Calculated properties

1. cubic Y2O3, zinc at the yttrium position (Zn_{Y}), charge +1, spin 1, on the Y site with 6 O at a mean 2.28 Å, about C2 symmetry, nucleus: Y with 6 O at 2.24 to 2.33 Å, 2.26 Å from the atom with the most spin, mean of 2 alike: DD-PBE0 on HSE06 geometries (remark: a lower, rearranged state exists; the isotropic part lacks core polarization) ⁸⁹Y Fermi contact coupling a_iso 4.17 MHz, ⁸⁹Y uniaxial hyperfine constant (A∥ − a_iso)/2 0.09 MHz
2. ordered Hf0.5Zr0.5O2 (space group Pc), yttrium–tungsten complex (Y_{Hf}–W_{Hf}), polar orthorhombic phase, Hf and Zr in alternate (001) planes, charge 0, spin 1/2, about C1 symmetry, nucleus: Y with 7 O at 2.15 to 2.36 Å, part of the defect, 3.8 Å from the atom with the most spin: PBEsol on HSE06 geometries (remark: hardly checked against measurements for such a metal; the isotropic part lacks core polarization) ⁸⁹Y Fermi contact coupling a_iso -0.18 MHz, ⁸⁹Y uniaxial hyperfine constant (A∥ − a_iso)/2 -0.07 MHz